When Y6GeTe3Se2 (#12) is calculated with SevenNet-0 (machine-learned potential), the V/N is 27.0 Å³ per atom. We ran GFN1-xTB (tight binding) on SnSi (tin silicide) (#194) and found that its V/N is 27.3 Å³ per atom. We ran MACE-MPA-0 (machine-learned potential) on the Sc-Mo-Al-In compound ScMo2AlIn3 (#42) and found that its V/N is 19.3 Å³ per atom. We ran DFT (PBEsol) on BaSr2In (P4mm) and found that its V/N is 44.1 Å³ per atom. When NiV2S4 (nickel vanadium sulfide) (#12) is calculated with DFT (PBEsol), the V/N is 14.0 Å³ per atom. When the Sc-Zr-Ag compound Sc4ZrAg5 (#123) is calculated with PET-OMat-S (machine-learned potential), the V/N is 20.3 Å³ per atom. When LaMoN2 (lanthanum molybdenum nitride) (#123) is calculated with DFT (PBEsol) (remark: doubtful: it relaxed to a cell whose proportions differ from the given one's by over 8%), the V/N is 14.0 Å³ per atom. When Tl3SeF (#11) is calculated with DFT (r2SCAN), the V/N is 29.0 Å³ per atom.